DFT results

formula & case & theory & remark & O-O bond length [Å] & highest harmonic wavenumber of the defect's atoms, with the host held [cm-1] & mean Bader charge of that O [e] \\
\hline
O₂ interstitial in amorphous In-Ga oxide with a cation ratio of In:Ga = 1:5 & charge -1, as a superoxide ion, with O bonded to Ga at 2.21 Å, and O bonded to In at 2.27 Å & r2SCAN & a learned potential made the glass & 1.320 & 1186 & -0.40 \\